Simulation summary

Calculations on a Sr substitutional on Hf (SrHf) (13-fold site) in Hf5Te4 in I4/m (1 in every 15 substituted) with N12 (remark: doubtful: it includes the strain energy of another functional's geometry) yield a ΔE_sub of 1.6 eV.
Calculations on the (10-10) surface of TiRhAs in P-62m (11.1 Å film) with HSE06 yield a work function Φ of 3.9 eV.
Calculations on a neutral In antisite on the Au site (InAu) in Au3In in Pm-3m (32-atom cell, Au-rich growth conditions) with OFR2 (remark: doubtful: it includes the strain energy of another functional's geometry) yield a formation enthalpy of 0.5 eV.
Calculations on the (010) face of GaNOZn in Pmc21 (5.6 Å thick film) with r2SCAN yield a surface energy γ of 1.4 J/m^2.